Calculated properties

α-germanium telluride, (12-32) surface plane | r²SCAN+rVV10 | E<sub>surf</sub>: 0.45 J/m^2